crystal	symmetry	functional	result
La2YSn7	Cmmm	DFT-r2SCAN	shear modulus 30.3 GPa; Young's modulus 77.5 GPa; Poisson ratio 0.28; density 7.04 g/cm³; hydrostatic bulk modulus 57.6 GPa; universal anisotropy index 0.54
monoclinic CS2Te3Y6	C2/m	DFT-r2SCAN	unscreened plasma energy of free electrons 3.26 eV; least unscreened plasma energy over polarisations 2.18 eV; lowest plasmon 16.45 eV; sunlight absorbed by an opaque piece 60 %; daylight through a 10 nm film 46 %; width of hyperbolic range 0.18 eV
monoclinic ClCsFe3Na2O14P4	C2/c	r²SCAN+U	quadrupole coupling size (Na) 2.05 MHz; highest NQR line (Na) 1.05 MHz; field gradient Vzz (Cl) -7.62 ×10²¹ V/m²; field gradient's asymmetry (Cl) 0.21; quadrupole coupling size (Cl) 15.0 MHz; highest NQR line (Cl) 7.58 MHz
hexagonal CN6ScSi4Y	P63mc	DFT-r2SCAN	density 3.89 g/cm³
tetragonal F6K2NiRh	I4/mmm	r²SCAN+U	effective density of valence states at 300 K 2.8e+20 per cm³; distance to the next valence band of its spin 0.47 eV; distance to the valence top of the other spin 0.28 eV
rhombohedral NaPmSe2	R-3m	r²SCAN+rVV10	field gradient Vzz (Na) -0.022 ×10²¹ V/m²; field gradient's asymmetry (Na) 0.00; quadrupole coupling size (Na) 0.056 MHz; highest NQR line (Na) 0.028 MHz; field gradient Vzz (Se) -0.064 ×10²¹ V/m²; field gradient's asymmetry (Se) 0.00
trigonal Au6Ca2Mg	P-3m1	DFT-r2SCAN	reflectance (450 nm) 60 %; reflectance (550 nm) 74 %; reflectance (633 nm) 73 %; reflectance (650 nm) 73 %
hexagonal GaO3Sc	P63/mmc	DFT-r2SCAN	mean Bader basin volume (Sc) 8.4 Å³; mean Bader basin volume (Ga) 7.8 Å³; mean Bader basin volume (O) 12.9 Å³
Y2Ir4GaGe3	P-4m2	DFT-r2SCAN	volume 18 Å³/atom
orthorhombic S3TeTl2	Pnma	r²SCAN+rVV10	bulk over shear modulus 2.52; longitudinal sound speed 2.37 km/s; transverse sound speed 1.21 km/s; mean sound speed 1.35 km/s; Debye temperature 134 K; minimum lattice thermal conductivity 0.29 W/(m K)
CdAl2Br6Cl2	P-3	DFT-HSE06	calculated least direct gap 4.35 eV; calculated band gap with spin-orbit coupling 4.25 eV
C13H21ClO4	P-1	DFT-HSE06	calculated band gap 5.5 eV
orthorhombic Bi2NiO6	Pnnm	r²SCAN+U	electron mass (along b) 1.1 m_e; electron mass (along c) 1.4 m_e; electron mass (along a) 1.5 m_e
hexagonal DyInNi	P-62m	DFT-r2SCAN	mean interband ε2 from 800 to 2500 nm 27
La2AgGaTe5	Cmc21	r²SCAN+rVV10	elastic constant (C44) 19.0 GPa; elastic constant (C55) 19.8 GPa; elastic constant (C66) 21.8 GPa
orthorhombic CoMoO6Po	P21212	r²SCAN+U+rVV10	mean electron mass 1.60 m_e